First-principles data

rhombohedral IGZO (InGaZnO₄) (space group R3m), +1% uniaxial strain along [0001]
functional: PBEsol
calculated band gap: 1.1 eV
observed: unstrained InGaZnO4 (phase not stated): band gap 3.4 eV

hexagonal CaMg₃ (space group P6₃/mmc)
functional: HSE06
calculated band gap: 0.0 eV

tetragonal AsCuGa₂S₂ (space group I4̄m2), +1% uniaxial strain along [100]
functional: TM
remark: doubtful: the gap is so narrow that the bands may be crossed or inverted
calculated band gap: 0.1 eV

orthorhombic Mg₂O₃Zn (space group Immm), at 8 GPa
functional: HSE06
calculated band gap: 5.0 eV

trigonal Ni₃Si₃Ti₂Zr (space group P3m1), +3% biaxial strain in the (0001) plane
functional: HSE06
calculated band gap: 0.7 eV

cubic indium nitride (InN) (space group F4̄3m), -4.5% biaxial strain in the (110) plane
functional: vdW-DF3-opt1
calculated band gap: 0.0 eV
observed: unstrained InN (zincblende, F-43m): band gap 0.61 eV (direct)

orthorhombic BaGa₂Se₂Te₂ (space group Cccm)
functional: LDA
calculated band gap: 0.9 eV

RhScBr6 (space group C2), on the lattice of RhAlBr6
functional: LC-ωPBE
calculated band gap: 8.1 eV

elpasolite F₆InK₂Li
functional: r²SCANh
calculated band gap: 7.6 eV

Ba2SH2 (space group P-3m1), at 4.5 GPa
functional: r2SCAN
calculated band gap: 2.4 eV

rhombohedral KLi₂P (space group R3̄m)
functional: QSGW
calculated band gap: 2.2 eV

KCd2InSe4 (space group I-42m), +3% biaxial strain in the (001) plane
functional: DSH
calculated band gap: 1.6 eV

rhombohedral CoF₆Pt (space group R3̄), -0.8% biaxial strain in the (10-10) plane
functional: PBEsol+DMFT
calculated band gap: 2.6 eV

orthorhombic ordered Ga₀.₅Al₀.₅BSb₂ (space group Amm2)
functional: HISS+SOC
calculated band gap: 0.5 eV

trigonal lithium hexafluorozirconate
functional: HSE12
calculated band gap: 9.7 eV

monoclinic S₂SbScTe (space group Cm)
functional: HSE06+D3(BJ)
calculated band gap: 1.3 eV

trigonal S₂Se₄Sn₃ (space group P3̄m1), +3% biaxial strain in the (0001) plane
functional: HSE12s
calculated band gap: 1.5 eV

tetragonal Fe₂GaV (space group P4/mmm)
functional: PBEsol+DMFT
calculated band gap: 0.0 eV

hexagonal TaZr₅ (space group P6̄2m)
functional: HISS
calculated band gap: 0.0 eV

tetragonal CuGaInNaTe₄ (space group I4̄)
functional: HISS+SOC
calculated band gap: 1.5 eV

rhombohedral strontium titanate (SrTiO₃) (space group R3̄), -1.5% biaxial strain in the (10-10) plane
functional: HSE06
calculated band gap: 5.3 eV
observed: unstrained SrTiO3 (Pm-3m): band gap 3.2 eV (bulk)

trigonal ordered Sn₀.₃₇₅Ge₀.₃₇₅Si₀.₂₅ (space group P3m1)
functional: r²SCAN+SOC
calculated band gap: 0.0 eV

rhombohedral dimolybdenum nitride (Mo₂N) (space group R3̄m), at 8 GPa
functional: rSCAN
calculated band gap: 0.0 eV
observed: Mo2N (phase not stated) at ambient pressure: band gap 0 eV (a metal, no gap)

monoclinic O₅Sc₂Sr₂ (space group C2/m)
functional: r²SCAN+D3(BJ)-ATM
calculated band gap: 3.8 eV